First-principles data

bare TiN(100), reaction Ru(tmm)(CO)3 → Ru(tmm)(CO)2* + CO* (Ru(tmm)(CO)3 = tricarbonyl(trimethylenemethane)ruthenium) at a full inhibitor layer of benzenethiol (bound by PhSH → C6H5S* + ½ H2; 2.8 per nm²), less one molecule per cell,, 1.78 nm² cell | r2SCAN+rVV10 (remark: a spectator ligand has slipped on or left its metal; an unconfirmed saddle) | partial charge of the reacting Ti atom at the transition state from Bader analysis 1.88 e | partial charge of the reacting Ru atom at the transition state from Bader analysis 0.87 e | partial charge of the reacting C atom at the transition state from Bader analysis 0.76 e
diamond cubic Si [Fd-3m], Ga on Si's site next to Ga on Si's site, charge -1, spin 1/2, about D3d symmetry, nucleus: Si with 4 Si at 2.34 to 2.36 Å, 3.88 Å from the atom with the most spin, mean of 12 alike | PBEsol on HSE06 geometries (remark: the isotropic part lacks core polarization) | ²⁹Si Fermi contact term 0.74 MHz | ²⁹Si anisotropic hyperfine parameter b (with A∥ = a + 2b) 0.21 MHz
α-quartz SiO2, As at the O position (As_O), spin magnetic moments of 1 and 0 μB in charge states +2 and +1, respectively, metastable in charge state +2 | DD-r2SCAN (remark: the spin is unsure; a lower electronic state was found; one vibration describes it poorly; a lower state was found; such barriers missed their lab check, and real ones can be far lower) | height of the crossing point above the initial-state minimum in the configuration coordinate diagram, hole capture at q = +1 0.48 eV | Marcus-theory energy barrier to hole capture, initial charge +1 0.12 eV
amorphous 1:2:1 indium-gallium-zinc oxide, O atom (bonded to 2 Ga and 1 Zn; 2.71 Å from the defect) at an O vacancy (charge 0; the missing O was bonded to 3 Ga; nearest metals Ga at 1.6 Å, Ga at 1.6 Å, Ga at 2.4 Å, Ga at 3.2 Å and Zn at 3.4 Å) | DFT (r2SCAN) (remark: not checked against measurements; a learned potential made the glass; with the core hole its sign may differ) | ΔEB(O 1s, initial state) with respect to the pristine-film O average -0.16 eV | defect-induced initial-state shift in the O 1s binding energy of the same atom -0.02 eV
amorphous Al2O3 surface bearing 7.2 OH groups per nm², reaction O-H* + AlMe2(OiPr) → O-AlMe2* + iPrOH (AlMe2(OiPr) = isopropoxodimethylaluminium) at a full inhibitor layer of aniline (bound by aniline + OH* → C6H6N* + H2O; 4.5 per nm²), 1.11 nm² supercell | r2SCAN+rVV10 (remark: not checked against measurements; one patch of a glass that a learned potential made; the slab has a lower form) | reaction energy to the adsorbed products, relative to the separated reactants -0.65 eV | reaction energy between isolated reactants and isolated products -0.61 eV
single oxygen vacancy with an added NH unit near the amorphous Al2O3/amorphous InGaZn4O7 heterointerface, d_int = 0.2 Å (in a-Al2O3, from interface #1) | HISS (remark: one site in one model; one charge is only metastable; the passivant doesn't stay bonded at the defect; the same calculation in HSE06 missed its lab check) | 0/-1 trap level above the valence band edge of amorphous InGaZn4O7 6.08 eV
baddeleyite-type TiO2 with 3 Hf for Ti in 8 formula units, one special quasirandom structure, stress-free | DFT-PBEsol (remark: not checked against measurements; these methods wrongly put other TiO2 phases below rutile; the baddeleyite-type cell's phonons weren't tested) | E_rel (rutile reference) -37.4 meV per formula unit
second intermediate in the aqueous oxidation of the Ge-Si bond of Ge(SiH3)(OH)2-SiH3 (a cluster model of SiGe) by peracetic acid, 3 further explicit waters, etchant at 1 mol/L, multistep oxidation; at this point: with the bond whole | B3LYP-D4/C-PCM | Ge–Si distance to the leaving group 2.479 Å
amorphous In-Ga-Zn oxide (In:Ga:Zn = 2:1:2), Zn atom (bonded to 5 O; 2.63 Å from the defect) at interstitial H (charge -1; as a hydroxyl; nearest metals Zn at 2.5 Å, In at 2.6 Å, Ga at 2.6 Å, Zn at 2.6 Å and Zn at 2.7 Å) | HSE06 on r2SCAN geometries (remark: such values missed their lab check; a learned potential made the glass; it may ionize in a larger cell; metals trap two of the electrons, and in HSE06 such forms are almost never as stable as charge +1; the sign means little, as η is near 1) | ⁶⁷Zn C_Q -18.3 MHz
InGaZnO4 in the amorphous phase, O atom (bonded to 2 In and 1 Zn; to 2 In and 2 Zn without the defect; 1.79 Å from the defect) at an O vacancy (charge 0; the missing O was bonded to 3 In and 1 Ga; nearest metals In at 1.9 Å, In at 2.0 Å, In at 2.5 Å, Ga at 2.5 Å and Ga at 2.9 Å) | DFT (r2SCAN) (remark: such values missed their lab check; a learned potential made the glass) | C_Q(¹⁷O) 4.29 MHz | EFG asymmetry parameter η 0.59
4H-SiC [P63mc], F on C's site next to a vacancy of Si, 4H polytype, charge +1, spin 1, on the hexagonal site of Si and the quasi-cubic site of C, about Cs symmetry, nucleus: Si with 4 C at 1.83 to 1.91 Å, 1.83 Å from the atom with the most spin, mean of 2 alike, the higher in isotropic coupling's size of 2 such | r2SCAN on HSE06 geometries (remark: the isotropic part lacks core polarization) | ²⁹Si Fermi contact term 12.6 MHz | ²⁹Si anisotropic hyperfine parameter b (with A∥ = a + 2b) 0.10 MHz
gaseous NHCl⁺, triplet, cation of: chlorohydridonitrogen | B2GP-PLYP-D3(BJ)//ωB97X-D3(BJ) (remark: the singlet is spin-contaminated, so the true gap may differ much; a ground state's spin is unsure) | E(singlet) − E(triplet) 0.09 eV